{"formula": "the reaction SiI* + H* → HI* + Si* on Si-terminated NbSi2(10-12)", "xc": "harmonic transition-state theory on rev-vdW-DF2", "remark": "this method missed its lab check on barriers; the saddle is mainly another motion than the bond's breaking", "log10 of the backward rate constant in s⁻¹ (300 °C, per site at unit coverages)": 9.3}
{"formula": "a-InGaZnO (In:Ga:Zn = 2:2:1)", "case": "O atom (neighbours Ga at 1.91 Å (which has 5 O), Ga at 1.91 Å (5 O), In at 2.08 Å (5 O); 2.5 Å from the defect) at interstitial H (charge -1; as H on metal; nearest metals Ga at 1.6 Å, In at 1.9 Å, Ga at 2.7 Å, Zn at 3.1 Å and Ga at 3.2 Å)", "xc": "LAK ΔSCF on r²SCAN geometries", "remark": "not checked against measurements; a learned potential made the glass; usually not the lowest form at this charge; without the cell's charged background, about 0.2 eV higher per unit of positive charge", "core-level O 1s binding-energy shift (relative to its element's mean in the defect-free film) [eV]": -0.63}
{"formula": "dissociative (e,2e) reaction of gas-phase BH(CO) leading to neutral B(CO) and the H⁺ ion", "xc": "PBE0-D3(BJ)//ωB97X-D3(BJ)", "remark": "not checked against measurements", "thermochemical threshold energy at 0 K [eV]": 17.96}
{"formula": "initially bare Cu(111), after adsorbing 9.1 S per nm²", "case": "0.66 nm² cell", "xc": "r²SCAN+rVV10", "remark": "a rebuilt layer, which a real surface needn't reach; this method missed its lab check on level shifts", "work function [eV]": 5.52, "change in work function from the unmodified surface [eV]": 0.58}
{"formula": "InGaZnO4 (amorphous)", "case": "O atom (bonded to 1 Ga and 3 Zn; 2.59 Å from the defect) at an O vacancy (charge +2; the missing O was bonded to 2 Ga and 1 Zn; nearest metals Ga at 1.6 Å, Zn at 1.9 Å, Zn at 2.5 Å, Ga at 2.8 Å and Zn at 3.1 Å)", "xc": "r2SCAN meta-GGA", "remark": "not checked against measurements; a learned potential made the glass; includes a lasting rearrangement of the glass; without the cell's charged background, about 0.2 eV higher per unit of positive charge; with the core hole its sign may differ", "initial-state O 1s binding-energy shift (relative to its element's mean in the defect-free film) [eV]": 0.58, "initial-state O 1s binding-energy shift (relative to the same atom without the defect) [eV]": 0.15}
{"formula": "a free-standing (101) film of 5 cation layers cut from tetragonal (P42/nmc) ZrO2", "case": "indexed on a 3.6 × 3.6 × 5.2 Å cell, with 2 × (O replaced by 2 F) on each face per 45 Å² cell", "xc": "one-shot HSE06 on r²SCAN+rVV10 orbitals and geometries", "remark": "not checked against measurements; the k-mesh can miss a band edge", "ionisation energy (mean of both faces) [eV]": 9.89, "electron affinity (mean of both faces) [eV]": 3.88, "computed band gap (counting any surface states) [eV]": 6.01}
{"formula": "Gd-doped monoclinic Hf0.5Zr0.5O2 (P21/c) with Gd on 6.25% of cation sites and charge-compensating vacancies on 1.56% of O sites", "case": "in-plane cell vectors of the polar phase's (111) plane scaled by +3% biaxial strain, own orientation of lowest energy, one special quasi-random Hf15Zr15Gd2O63 cell", "xc": "r2SCAN meta-GGA", "remark": "not checked against measurements", "energy relative to the polar Pca21 film [meV per formula unit]": -39.0}
{"formula": "gaseous InClBr", "case": "name: bromochloroindium", "xc": "ωB97M-V without VV10//ωB97X-D3(BJ)", "remark": "not checked against measurements", "mean static electronic polarizability [Å³]": 11.8}
{"formula": "wurtzite GaN", "sg": "P63mc", "case": "S on N's site next to a vacancy of N, charge 0", "xc": "r2SCAN meta-GGA", "remark": "such values missed their lab check", "initial-state N 1s binding-energy shift from the perfect crystal (mean over 2 atoms 4.7 Å from the defect's centre) [eV]": 0.23}
{"formula": "C40 TaSi2", "sg": "No. 180", "case": "DFT-r2SCAN optimised crystal structure", "xc": "HSE06 hybrid DFT", "ballistic conductance per area (across the (0001) plane) [×10¹⁵ S/m²]": 0.341, "ballistic conductance per area (across the (10-10) plane) [×10¹⁵ S/m²]": 0.365, "ballistic conductance per area (across the (11-20) plane) [×10¹⁵ S/m²]": 0.382, "ballistic conductance per area (across the (10-11) plane) [×10¹⁵ S/m²]": 0.389}
{"formula": "clean W(110) surface", "case": "pentakis(dimethylamido)tantalum adsorbed on a full inhibitor layer of acetic acid (bound by AcOH → C2H3O2* + ½ H2; 7.4 per nm²), lateral cell area: 1.48 nm²", "xc": "transition-state theory on optB88-vdW//r²SCAN+rVV10", "remark": "not checked against measurements; with estimated vibrations", "log10 of the rate constant of molecular desorption in s⁻¹ (150 °C)": 11.0, "log10 of the rate constant of molecular desorption in s⁻¹ (250 °C)": 12.7}
{"formula": "OH-terminated amorphous SiO2 (4.1 OH nm⁻²)", "case": "reaction O-H* + MoO2Cl2 → O-MoO2Cl* + HCl at a full inhibitor layer of 1,3-dimethylimidazol-2-ylidene (bound by IMe + H* → C5H9N2*; 0.7 per nm²), lateral cell area: 1.45 nm²", "xc": "optB88-vdW//r²SCAN+rVV10", "remark": "not checked against measurements; includes a rearrangement of the surface; one patch of a glass that a learned potential made; the slab has a lower form", "reaction energy (from the separated reactants to the separated products) [eV]": -0.10}
{"formula": "NO adsorbed on bare Ti(0001)", "case": "coverage 0.84 per nm², intact", "xc": "r²SCAN+rVV10", "remark": "the slab's magnetism is unchecked; the slab's magnetism is probably much exaggerated; at best metastable, as a reacted form is lower in r2SCAN+rVV10", "shortest bond from adsorbate O to surface Ti [Å]": 2.09, "shortest bond from adsorbate N to surface Ti [Å]": 1.93, "largest change in N-O bond length on adsorption [Å]": 0.277}
{"formula": "an isolated pair of neutral N and Pt atoms", "case": "lowest electronic state found, classical scattering by the repulsive part of the potential, by centre-of-mass energy", "xc": "scalar-relativistic r²SCAN", "remark": "not checked against measurements", "momentum-transfer cross section (at 100 eV) [Å²]": 2.70, "momentum-transfer cross section (at 300 eV) [Å²]": 1.70, "momentum-transfer cross section (at 1000 eV) [Å²]": 0.894, "momentum-transfer cross section (at 3000 eV) [Å²]": 0.428}
{"formula": "Cl on O's site in amorphous In-Zn oxide (In:Zn = 1:2)", "case": "charge -1, as a chloride ion, with two electrons trapped near it, with Cl bonded to Zn at 2.37 Å, In at 2.60 Å, In at 2.67 Å, Zn at 2.75 Å", "xc": "r2SCAN meta-GGA", "remark": "a learned potential made the glass; in a larger cell the conduction band may take its electrons", "highest harmonic wavenumber of the defect's atoms, with the host held [cm-1]": 289, "Bader charge of that Cl [e]": -0.67}
{"formula": "initially clean amorphous HfO2 with 10.0 O atoms per nm² each replaced by 2 F", "case": "reaction O(surface) + F2(g) → 2 F(surface) + 1/2 O2(g), lateral cell area of 1.20 nm²", "xc": "rev-vdW-DF2//r²SCAN+rVV10", "remark": "not checked against measurements; a rebuilt layer, which a real surface needn't reach; one patch of a glass that a learned potential made; the slab may be too thin", "mean reaction energy (from zero up to this coverage) [eV]": -4.55}